m-hafnia, Ti–S defect pair (Ti_{Hf}–S_{O}), charge +1, spin 1/2, on the O site with 3 Hf at a mean 2.08 Å, about C1 symmetry, nucleus: Hf with 6 O at 2.03 to 2.21 Å and 1 S at 2.87 Å, 2.87 Å from the atom with the most spin
functional: r²SCAN on HSE06 geometries
remark: this charge is never the stable one
spin-up minus spin-down electron count in the atom's Voronoi cell: 0.035 electrons

alpha-aluminum oxide, Zr–Ga defect pair (Zr_{Al}–Ga_{Al}), charge 0, spin 1/2, about C1 symmetry, nucleus: Zr with 6 O at 2.00 to 2.19 Å, part of the defect and with the most spin
functional: PBEsol on HSE06 geometries
remark: this charge is never the stable one
spin-up minus spin-down electron count in the atom's Voronoi cell: 0.661 electrons

β-silicon nitride in P63/m, Si–B defect pair (Si_{N}–B_{Si}), charge +1, spin 1/2, on the N site with 3 Si at a mean 1.73 Å, about C1 symmetry, nucleus: Si with 4 N at 1.71 to 1.86 Å, 2.83 Å from the atom with the most spin
functional: DD-PBE0 on HSE06 geometries
spin-up minus spin-down electron count in the atom's Voronoi cell: 0.008 electrons

alpha-germanium, Ga–vacancy pair (V_{Ge}–Ga_{Ge}), at the measured lattice, charge 0, spin 1/2, about Cs symmetry, nucleus: Ge with 4 Ge at 2.45 to 2.46 Å, 4.15 Å from the atom with the most spin, mean of 2 alike
functional: HSE06 hybrid DFT
remark: sensitive to the k-mesh
spin-up minus spin-down electron count in the atom's Voronoi cell: 0.035 electrons
site-projected net spin of s character (PAW sphere): 0.004 electrons
PAW-sphere p spin population of the atom: 0.017 electrons
atomic d spin population ρ_d (PAW sphere): 0.001 electrons

m-zirconium dioxide, Cr dopant on a Zr site (Cr_{Zr}), charge +1, spin 1/2, about C1 symmetry, nucleus: Zr with 7 O at 2.03 to 2.30 Å, 3.13 Å from the atom with the most spin
functional: r²SCAN on HSE06 geometries
spin-up minus spin-down electron count in the atom's Voronoi cell: 0.006 electrons

cubic yttria in Ia-3, vacancy–Si defect pair (V_{Y}–Si_{Y}), charge -1, spin 1/2, on the Y site with 6 O at a mean 2.28 Å and the Y site with 6 O at a mean 2.28 Å, about C1 symmetry, nucleus: Si with 4 O at 1.65 to 1.69 Å, part of the defect, 3.04 Å from the atom with the most spin
functional: DD-PBE0 on HSE06 geometries
remark: this charge is never the stable one
spin-up minus spin-down electron count in the atom's Voronoi cell: -0.003 electrons

rutile tin dioxide in P42/mnm, Ni dopant on a Sn site (Ni_{Sn}), charge -1, spin 3/2, about D2h symmetry, nucleus: Sn with 6 O at 2.04 to 2.09 Å, 3.15 Å from the atom with the most spin, mean of 2 alike
functional: HSE06 hybrid DFT
remark: the ground state is unsure
spin-up minus spin-down electron count in the atom's Voronoi cell: -0.001 electrons
site-projected net spin of s character (PAW sphere): -0.003 electrons
atomic d spin population ρ_d (PAW sphere): 0.001 electrons

α-gallium nitride, Sn–Mn defect pair (Sn_{Ga}–Mn_{Ga}), charge +1, spin 2, about C1 symmetry, nucleus: Ga with 4 N at 1.94 to 1.95 Å, 3.18 Å from the atom with the most spin
functional: r²SCAN on HSE06 geometries
spin-up minus spin-down electron count in the atom's Voronoi cell: 0.012 electrons

cubic gallium phosphide, Zr dopant on a Ga site (Zr_{Ga}), charge -1, spin 1, about Td symmetry, nucleus: P with 4 Ga at 2.35 to 2.37 Å, 4.53 Å from the atom with the most spin, mean of 12 alike
functional: DD-PBE0 on HSE06 geometries
remark: a mean over unlike nuclei or directions
spin-up minus spin-down electron count in the atom's Voronoi cell: 0.010 electrons

diamond cubic Si in Fd-3m, Zn on Si's site next to interstitial Cr, charge -1, spin 5/2, about C3v symmetry, nucleus: Si with 4 Si at 2.32 to 2.41 Å and 1 Cr at 2.51 Å, 2.51 Å from the atom with the most spin, mean of 3 alike
functional: DD-PBE0 on HSE06 geometries
spin-up minus spin-down electron count in the atom's Voronoi cell: 0.108 electrons

4H-silicon carbide, complex formed by a vanadium dopant on a Si site and a C antisite on the Si site, 4H polytype, charge -1, spin 1, on the quasi-cubic site of Si and the quasi-cubic site of Si, about C1 symmetry, nucleus: Si with 4 C at 1.83 to 1.90 Å, 3.11 Å from the atom with the most spin
functional: PBEsol on HSE06 geometries
spin-up minus spin-down electron count in the atom's Voronoi cell: 0.015 electrons

ordered Hf0.5Zr0.5O2 in Pc, H–W defect pair (H_{i}–W_{Hf}), polar orthorhombic phase, Hf and Zr in alternate (001) planes, charge 0, spin 1/2, about C1 symmetry, nucleus: Zr with 7 O at 2.04 to 2.26 Å, 3.49 Å from the atom with the most spin
functional: HSE06 hybrid DFT
spin-up minus spin-down electron count in the atom's Voronoi cell: 0.003 electrons
site-projected net spin of s character (PAW sphere): 0.002 electrons
atomic d spin population ρ_d (PAW sphere): 0.002 electrons

B1 magnesium oxide, Sc–Sc defect pair (Sc_{Mg}–Sc_{Mg}), charge +1, spin 1/2, about D2h symmetry, nucleus: Sc with 6 O at 2.11 to 2.17 Å, part of the defect and with the most spin, mean of 2 alike
functional: HSE06 hybrid DFT
spin-up minus spin-down electron count in the atom's Voronoi cell: 0.394 electrons
site-projected net spin of s character (PAW sphere): 0.005 electrons
PAW-sphere p spin population of the atom: 0.008 electrons
atomic d spin population ρ_d (PAW sphere): 0.387 electrons

zincblende gallium arsenide, vacancy–Te defect pair (V_{Ga}–Te_{As}), charge -1, spin 1/2, about Cs symmetry, nucleus: As with 4 Ga at 2.45 to 2.47 Å, 4.05 Å from the atom with the most spin
functional: DD-PBE0 on HSE06 geometries
remark: sensitive to the k-mesh
spin-up minus spin-down electron count in the atom's Voronoi cell: 0.036 electrons

zinc-blende SiGe in F-43m, interstitial vanadium (V, which isn't a vacancy), an ordered alloy, charge 0, spin 1/2, about C3v symmetry, nucleus: Si with 4 Ge at 2.38 to 2.42 Å and 1 V at 2.53 Å, 2.53 Å from the atom with the most spin
functional: HSE06 hybrid DFT
remark: the ground state is unsure
spin-up minus spin-down electron count in the atom's Voronoi cell: 0.001 electrons
site-projected net spin of s character (PAW sphere): -0.005 electrons
PAW-sphere p spin population of the atom: -0.013 electrons
atomic d spin population ρ_d (PAW sphere): 0.009 electrons

zinc-blende InP in F-43m, C on P's site next to Cd on In's site, charge -1, spin 1/2, about C3v symmetry, nucleus: In with 4 P at 2.55 to 2.57 Å, 6.57 Å from the atom with the most spin, mean of 3 alike
functional: PBEsol on HSE06 geometries
spin-up minus spin-down electron count in the atom's Voronoi cell: 0.006 electrons

wurtzite AlN in P63mc, Zr on Al's site, charge 0, spin 1/2, about Cs symmetry, nucleus: N with 3 Al at 1.85 to 1.87 Å and 1 Zr at 2.13 Å, 2.13 Å from the atom with the most spin
functional: r²SCAN on HSE06 geometries
spin-up minus spin-down electron count in the atom's Voronoi cell: 0.055 electrons

hafnium silicate (HfSiO4) in I41/amd, F–F defect pair (F_{O}–F_{O}), charge +1, spin 1/2, about C2 symmetry, nucleus: Hf with 8 O at 2.11 to 2.31 Å, 5.52 Å from the atom with the most spin, mean of 2 alike
functional: DD-PBE0 on HSE06 geometries
remark: this charge is never the stable one
spin-up minus spin-down electron count in the atom's Voronoi cell: 0.001 electrons